Computed values

Sr₂CaWO₆ (001) in Pmmn was studied in DFT (r2SCAN), where its ionisation energy equals 5.56 eV.